First-principles data

crystal  symmetry  system  theory  remark  phonon frequency at 50% cumulative lattice thermal conductivity [THz]  phonon MFP at 50% thermal conductivity accumulation [nm]
wurtzite GaN  P63mc  interstitial Fe, charge +1, 3 unpaired electrons, no free-carrier scattering, 1e20 defects/cm³, 300 K, relaxation-time approximation  r²SCAN + T-matrix and Boltzmann transport  this method missed its lab check on dopants that give free carriers; the defect's scattering is probably a little low; leaves out scattering by the defect's spin or reorientation  2.0  770
3C-SiC  F-43m  S on C's site, charge +1, 1 unpaired electron, no free-carrier scattering, 1e20 defects/cm³, 300 K, relaxation-time approximation  HSE06 (partly with r²SCAN force constants) + T-matrix and Boltzmann transport  the same calculation in r2SCAN missed its lab check on dopants that give free carriers; the defect's scattering is probably a little low; leaves out scattering by the defect's spin or reorientation; may not be converged in the phonon mesh  3.6  1100